Calculations on a surface Al atom (bonded to 3 N, and to Cl of the adsorbate; 0.1 Å above the adsorbate-free surface's top heavy atom; one of 5 alike) beside reacted TaCl5 (split into Cl4Ta (on Al and N) and Cl (on Al)) on clean (10-10) surface of AlN (coverage 1.08 per nm²) with r2SCAN+rVV10 (remark: other products may be lower) yield a minimum bond distance r_min(Al–N) of 1.85 Å, a maximum Al–N bond length of 1.90 Å and a distance from surface Al to the bonded Cl atom of the adsorbate of 2.19 Å.